Na3Ag3W2O6F6 in R-3; r²SCAN+SOC; r2SCAN band gap with spin-orbit coupling 2.72 eV
Ag3Sc3HfTe8 in R-3m; r²SCAN+SOC; r2SCAN band gap with spin-orbit coupling 0.08 eV
PtS4F in P-1; r²SCAN+SOC; r2SCAN band gap with spin-orbit coupling 1.86 eV
CdZnTe2 in R3m; r²SCAN+SOC; r2SCAN band gap with spin-orbit coupling 1.01 eV